Simulation summary

Ga4SeSTe4 (P1) by WC (remark: doubtful: it includes the strain energy of another functional's geometry) -> E_mix (ref. Ga₂SeTe₂ and Ga₂STe₂, both Cc) 0.554 meV/atom